AlSiTe3 in C2/m was studied in evGW@r2SCAN, where its calculated band gap equals 1.95 eV. HfAg5 in P4/mmm was studied in optB88-vdW, where its bulk modulus equals 93 GPa. Within HSE06, MoCu2Al in P4/mmm (remark: without LO-TO splitting) is found to have a highest zone-center phonon of 375 cm-1. PtPdAgSi in P4mm was studied in PET-OMat-S (machine-learned potential), where its lowest optical phonon at the zone centre (negative if imaginary) equals 61.87 cm⁻¹. L12 VPd3 was studied in SCAN, where its magnetic moment equals 0.34 μB/atom. Li5NBr2 in Immm (at 4 GPa) was studied in r2SCAN, where its calculated smallest direct gap equals 3.023 eV. VPtS2Se2 in P3m1 was studied in r2SCAN+D3(BJ) (remark: doubtful), where its lowest optical phonon at the zone centre (negative if imaginary) equals -127.9 cm⁻¹. Within PET-MAD-S 1.6 (machine-learned potential), AlIn3N2PAs in P1 (uniaxial strain ε = -2% along [001]) is found to have a volume of 18.8 Å³/atom. Within r2SCAN+rVV10, Zn3SnO in Pm-3m is found to have a volume of 15.5 Å³/atom. Nb8AsP7 in Cmm2 (+0.8% biaxial strain in the (010) plane) was studied in PBEsol, where its density of states within about 0.4 eV of the Fermi level equals 0.264 states/eV per atom, its energy relative to the unstrained cell equals 2.046 meV/atom and its mean in-plane stress, positive in tension equals 2.504 GPa. Within SevenNet-l3i5 (machine-learned potential), KZrNO5 in C2/c is found to have a volume of 12.8 Å³/atom. Within r2SCAN, ZnPtAl5 in P4/mmm is found to have a density of states within about 0.2 eV of the Fermi level of 0.358 states/eV per atom. Within r2SCAN, Be2Zn2STe3 in P-4m2 is found to have a volume of 23.2 Å³/atom. BaCa2MgO in P4/mmm (at the lattice parameters of BaSr2MgO) was studied in MACE-MPA-0 (machine-learned potential), where its lowest optical phonon at the zone centre (negative if imaginary) equals -147.2 cm⁻¹. Within r2SCAN, La6Al2O in Fm-3m (uniaxial strain ε = +1.5% along [110]) (remark: without LO-TO splitting) is found to have a highest zone-center phonon of 275 cm-1. Within revM06, LiHg2GaTe4 in I-42m is found to have a calculated band gap of 2.55 eV.